Computed values

formula  space group  system  functional  remark  result
clean MgO(100)  -  Al atom (bonded to O and 2 C, and to O of the surface) of intact adsorbed AlMe2(OiPr), surface concentration Γ = 0.71 nm⁻²  HSE06 ΔSCF on r²SCAN+rVV10 geometries  not checked against measurements  ΔBE(Al 2p3/2) vs. Al bonded to O and 2 C in AlMe2(OiPr) gas -2.27 eV
protolytic elimination of CH₄ from W(CH₃)₆ + HI to form W(CH₃)₅I in the gas phase  -  -  r²SCAN-D4//ωB97X-D3(BJ)  the same calculation in ωB97M-V missed its lab check on transition metals' reaction enthalpies  molar reaction enthalpy Δ_rH at T = 298 K -143.8 kJ/mol
4H-silicon carbide  -  Cl–vacancy complex (Cl(C)–V(Si)), ground-state configuration in each charge state  r²SCAN  the spin is unsure; not checked against measurements  minimum principal component of the elastic dipole tensor, charge state +1, Fermi level at the valence band maximum (positive for expansion) 8.0 eV; intermediate principal value of the elastic dipole tensor (positive = expansive) for charge state +1, Fermi level at the VBM 11.7 eV; P_max(q = +1, E_F = E_VBM), largest eigenvalue of the elastic dipole tensor (positive = expansion) 13.5 eV
alpha-quartz silicon dioxide  P3₂21  N–Na complex (N(O)–Naᵢ), charge +1, spin 1/2, about C1 symmetry, nucleus: Si with 3 O at 1.60 to 1.61 Å and 1 N at 1.73 Å, 1.73 Å from the atom with the most spin  HSE06  -  net spin within the atom's Voronoi cell 0.006 electrons; l = 0 projected spin population in the atom's PAW sphere -0.004 electrons; p contribution to the site's PAW-sphere spin magnetisation -0.006 electrons; d-orbital spin population in the atom's PAW sphere 0.005 electrons
N on O's site with added H near the interface of amorphous Al2O3 on ZnO(11-20)  -  2.3 Å into the ZnO from interface 1  HISS  one site in one model; the passivant doesn't stay bonded at the defect; the same calculation in HSE06 missed its lab check  thermodynamic charge transition level ε(+3/+2) referenced to the ZnO valence band maximum 1.06 eV; thermodynamic charge transition level ε(+2/+1) referenced to the ZnO valence band maximum 1.40 eV; thermodynamic charge transition level ε(+1/0) referenced to the ZnO valence band maximum 1.63 eV
amorphous Ga-Zn oxide (Ga:Zn = 1:1)  -  Zn atom (bonded to 4 O at 1.95 to 2.03 Å), defect-free, quenched sample 7  LAK on r²SCAN geometries  such values missed their lab check; a learned potential made the glass  C_Q(⁶⁷Zn) 9.9 MHz
a-InZnO (In:Zn = 1:1)  -  O atom (bonded to 1 In and 3 Zn; 3.14 Å from the defect) at an O vacancy (charge 0; the missing O was bonded to 3 In and 1 Zn; nearest metals Zn at 1.6 Å, In at 2.0 Å, In at 2.0 Å, In at 2.9 Å and In at 3.1 Å)  HSE06 on r²SCAN geometries  such values missed their lab check; a learned potential made the glass  ¹⁷O quadrupolar coupling constant C_Q -1.32 MHz
β-Si₃N₄(0001) with surface densities of 6.0 nm⁻² for OH and 6.0 nm⁻² for NH  -  band of the O-H stretch of OH bonded to Si (one mode per cell) at the reacting site after the step O-H* + HfCl4 → O-HfCl3* + HCl, 1.5 nm² per periodic cell  HSE06-D3(BJ)  the product may have lower forms  ⟨d⟩ of the stretching bonds 0.959 Å
amorphous 1:4:1 indium-gallium-zinc oxide  -  O atom (bonded to 3 Ga; 2.94 Å from the defect) at interstitial H (charge -1; as a hydroxyl; nearest metals Zn at 2.4 Å, Ga at 2.5 Å, In at 2.6 Å, Zn at 2.7 Å and Zn at 2.7 Å)  r²SCAN  such values missed their lab check; a learned potential made the glass; it may ionize in a larger cell; metals trap two of the electrons, and in HSE06 such forms are almost never as stable as charge +1  ¹⁷O quadrupolar coupling constant C_Q 5.78 MHz; electric field gradient asymmetry parameter 0.10
Hf-for-Zr substitution in amorphous Ru₅₀Zr₅₀  -  averaged over sites  RPBE on r²SCAN geometries  the same calculation in r2SCAN missed its lab check; a learned potential made the glass; only 1 site gave a value; sites were chosen for an easy hop of the host's atom  E_a(vacancy hop) − E_a(Zr self-hop), from barrier difference minus vacancy binding 0.09 eV
the reaction CH3OH* → CH3* + OH* on Hf/N-terminated HfN(100)  -  -  optB88-vdW//rev-vdW-DF2  the same calculation in rev-vdW-DF2 missed its lab check  intrinsic activation energy of the surface step, from the adsorbed reactant 0.80 eV; TS energy vs. gas-phase reactant -0.16 eV
zinc-blende cadmium telluride  F4̄3m  In–vacancy complex (In(Cd)–V(Te)), charge +1, atom: In with 3 Te at 3.11 Å, part of the defect  r²SCAN  -  ground-state partial charge on indium from Bader analysis 0.43 e
gaseous CHClI2  -  name: chlorodiiodomethane  G0W0@ωB97X-D3(BJ)//ωB97X-D3(BJ)  not checked against measurements  IE of occupied level 10, numbered from the top with degenerate levels merged 21.8 eV; IE of occupied level 11, numbered from the top with degenerate levels merged 23.5 eV; IE of occupied level 12, numbered from the top with degenerate levels merged 27.2 eV
gas-phase reaction CH3C(CH3)NCHCH2 → CH3C(CH3)N + CH2CH  -  -  a collision-limit estimate on CCSD(T)//PBE0-D3(BJ) with Lindemann falloff  not checked against measurements  log10 of an upper bound on the rate constant in s⁻¹ at 300 °C, in 100 Pa of N₂ -13.5
wurtzite GaN with Nd on 25% of the cation sites  -  stress-free, one quasi-random Ga36Nd12N48 cell, lowest unconstrained path found for polarization reversal in 48 formula units  r²SCAN+rVV10  not checked against measurements; the saddle is unconfirmed  ferroelectric switching barrier 71.8 meV per formula unit
a-InGaO (In:Ga = 1:5)  -  Ga atom (bonded to 5 O; to 6 O without the defect; 2.85 Å from the defect) at an O vacancy holding two H (charge +2; as one H on metal and a hydroxyl; the missing O was bonded to 1 In and 2 Ga; nearest metals Ga at 1.8 Å, Ga at 1.9 Å, In at 2.3 Å, Ga at 3.1 Å and Ga at 3.3 Å)  r²SCAN  not checked against measurements; a learned potential made the glass; without the cell's charged background, about 0.2 eV higher per unit of positive charge; with the core hole its sign may differ  initial-state Ga 1s core-level binding energy shift relative to the Ga average in the defect-free film 0.05 eV; initial-state contribution to the Ga 1s binding energy shift, referenced to the same atom with no defect present 0.32 eV
product-side complex on the gas-phase ligand-exchange pathway from MoOCl₃ + Al(C₂H₅)₃ to MoO(C₂H₅)Cl₂ + Al(C₂H₅)₂Cl  -  doublet state  ωB97M-V//ωB97X-D3(BJ)  not checked against measurements  relative enthalpy ΔH at 298 K (isolated reactants taken as zero) -197.3 kJ/mol
wurtzite aluminum nitride  -  Mg–Zn complex (Mg(Al)–Zn(Al)), charge +1, spin 3/2, about C1 symmetry, nucleus: Al with 4 N at 1.87 to 1.91 Å, 1.91 Å from the atom with the most spin, mean of 2 alike  HSE06  the ground state is unsure  ²⁷Al quadrupolar coupling constant 5.48 MHz; asymmetry parameter η 0.49; net spin within the atom's Voronoi cell -0.004 electrons; l = 0 projected spin population in the atom's PAW sphere -0.003 electrons; p contribution to the site's PAW-sphere spin magnetisation -0.005 electrons; d-orbital spin population in the atom's PAW sphere 0.004 electrons
ferroelectric orthorhombic hafnium dioxide  -  Y–H complex (Y(Hf)–Hᵢ), charge -1, spin 1/2, about C1 symmetry, nucleus: Y with 7 O at 2.19 to 2.36 Å and 1 H at 2.39 Å, part of the defect, 2.39 Å from the atom with the most spin  HSE06  this charge is never the stable one; the electron may be partly the host's own; the isotropic part lacks core polarization  ⁸⁹Y principal hyperfine coupling constant (smallest in magnitude) 4.83 MHz; intermediate-magnitude principal component of A(⁸⁹Y) 4.94 MHz; largest-magnitude principal value of the ⁸⁹Y hyperfine tensor 5.16 MHz
rutile germanium oxide  P4₂/mnm  Sc replacing Ge (Sc(Ge)), charge 0, spin 1/2, about Cs symmetry, nucleus: Ge with 6 O at 1.83 to 1.97 Å, 1.97 Å from the atom with the most spin  DD-PBE0 on HSE06 geometries  -  ⁷³Ge NQCC (eQV_zz/h) 17.6 MHz; net spin within the atom's Voronoi cell -0.008 electrons
product complex of the gas-phase ligand exchange TiHCpCl2 + AlH3 → TiH2CpCl + AlH2Cl  -  spin singlet  ωB97X-D3(BJ)  -  separation of the aluminum and chlorine atoms between which the reaction forms a bond 2.12 Å; Al–Cl Mayer BO (bond made in the reaction) 1.10
monoclinic zirconium oxide  -  vanadium replacing Zr, charge +2, spin 1/2, about C1 symmetry, nucleus: O with 3 Zr at 2.15 to 2.22 Å and 1 O at 2.42 Å, with the most spin  DD-PBE0 on HSE06 geometries  a lower, rearranged state exists  ¹⁷O isotropic hyperfine coupling constant -45.1 MHz; uniaxial hyperfine constant b of the oxygen-17 nucleus (A∥ = a + 2b) -116 MHz; ¹⁷O quadrupole coupling constant -12.3 MHz; net spin within the atom's Voronoi cell 0.750 electrons
initially bare ZrN(100), after adsorbing 9.5 H per nm²  -  0.84 nm² cell  r²SCAN+rVV10  from a provisional projection  mean ICOHP for H-Zr pairs where the added H binds to 2 Zr -2.08 eV; ⟨ICOBI⟩(H–Zr), added H, CN_Zr = 2 0.40
rutile stannic oxide  -  Cd replacing Sn (Cd(Sn)), charge +1, spin 3/2, about C1 symmetry, nucleus: Sn with 6 O at 1.99 to 2.12 Å, 2.12 Å from the atom with the most spin  PBEsol on HSE06 geometries  another electronic state than HSE06's  net spin within the atom's Voronoi cell -0.005 electrons
gaseous WF5(OH)  -  name: pentafluoro(hydroxo)tungsten  binary-encounter-Bethe (BEB) theory on G0W0 levels//ωB97X-D3(BJ)  not checked against measurements  ionization rate constant K_iz for Maxwellian electrons at T_e = 2 eV 3.1e-17 m³/s; ionization rate constant K_iz for Maxwellian electrons at T_e = 3 eV 5.3e-16 m³/s; ionization rate constant K_iz for Maxwellian electrons at T_e = 5 eV 6.1e-15 m³/s; ionization rate constant K_iz for Maxwellian electrons at T_e = 10 eV 4.9e-14 m³/s
H-terminated Si₀.₅Ge₀.₅(100)-(2×1) (one H per dimer atom)  -  Cl atom (in Cl3Ti; bonded to Ti; one of 3 alike) of the adsorbed product of the step Si-H* + TiCl4 → Si-TiCl3* + HCl, surface concentration Γ = 0.82 nm⁻²  r²SCAN ΔSCF on r²SCAN+rVV10 geometries  not checked against measurements; one random arrangement of the alloy; the product may have lower forms  Cl 2p3/2 CLS in the initial-state approximation, relative to Cl bonded to Ti in isolated TiCl₄ molecules -0.44 eV
GaAlAs₂ (space group P-4m2) in which C replaces 1.56% of the As atoms (3.4×10²⁰ cm⁻³)  -  chemically ordered alloy, periodic neutral impurities, r2SCAN lattice of the undoped host, spin-orbit coupling neglected  LAK on r²SCAN geometries  the same calculation in HSE06 missed its lab check  theoretical energy gap change of the dopant-free host with an equal number of holes in a homogeneous neutralizing background 0.004 eV; upward shift of the absorption onset energy (pristine host, same hole density, uniform neutralising background) 0.156 eV; optical effective mass of the undoped host with the same number of holes in a jellium background 0.484 m0; unscreened plasma energy of the undoped host at the same hole concentration with a jellium background 0.988 eV
N2H4* → 2 NH2* on Cp-precovered Rh(111) (1.9 Cp/nm²)  -  1.57 nm² cell  harmonic transition-state theory on r²SCAN+rVV10//rev-vdW-DF2  the same calculation in rev-vdW-DF2 missed its lab check on clean surfaces' barriers; the slab's lower magnetic state isn't used  log10 k_fwd (s⁻¹) at 200 °C 8.0; log10 k_fwd (s⁻¹) at 300 °C 8.8; log10 k_fwd (s⁻¹) at 400 °C 9.3; 300 °C reverse rate constant per site at unit coverages, log10(k/s⁻¹) -4.0
reaction SiH3Cl* → SiH3* + Cl* on Si-terminated IrSi(011) (axes b < a < c) precovered with 2.5 CH2CHCH2 per nm²  -  slab cell with a surface area of 1.57 nm²  rev-vdW-DF2  not checked against measurements  reaction energy with each species adsorbed separately -1.49 eV
amorphous In-Zn oxide (In:Zn = 2:1)  -  Zn atom (bonded to 4 O; 2.42 Å from the defect) at two interstitial H from a split H2 (charge 0; as one H on metal and a hydroxyl; the metals nearest to either H are Zn at 1.6 Å, Zn at 2.4 Å, In at 2.5 Å, Zn at 2.6 Å and In at 2.7 Å)  r²SCAN  not checked against measurements; a learned potential made the glass; with the core hole its sign may differ  initial-state Zn 1s core-level binding energy shift relative to the Zn average in the defect-free film 0.28 eV; initial-state contribution to the Zn 1s binding energy shift, referenced to the same atom with no defect present 0.02 eV
amorphous In-Ga-Zn oxide (In:Ga:Zn = 1:1:4)  -  O atom (of a hydroxyl; neighbours Zn at 1.97 Å (which has 4 O), Zn at 2.08 Å (5 O), Zn at 2.21 Å (5 O); H at 0.976 Å; 0.98 Å from the defect) at interstitial H (charge +1; as a hydroxyl; nearest metals Zn at 2.4 Å, Zn at 2.5 Å, Zn at 2.5 Å, Zn at 2.7 Å and In at 3.2 Å), 1 eV broadening, energy scale calibrated to ZnO's measured peak  r²SCAN with half a core hole  such values missed their lab check; a learned potential made the glass  X-ray absorption onset E_onset at the O K edge (0.25 Mb criterion) 533.74 eV; centroid energy of the O K-edge absorption spectrum between 528 and 548 eV 539.80 eV; O K-edge XAS peak position (1st of 2 peaks) 537.1 eV; absorption peak position E_peak at the O K edge (peak 2 of 2) 540.4 eV
amorphous In-Ga-Zn oxide (In:Ga:Zn = 1:1:2)  -  Zn atom (bonded to 4 O; 3.92 Å from the defect) at an O vacancy (charge +2; the missing O was bonded to 1 In, 1 Ga and 1 Zn; nearest metals In at 2.2 Å, Ga at 2.3 Å, Zn at 2.4 Å, Zn at 3.2 Å and Zn at 3.3 Å)  HSE06 on r²SCAN geometries  such values missed their lab check; a learned potential made the glass  C_Q(⁶⁷Zn) 8.4 MHz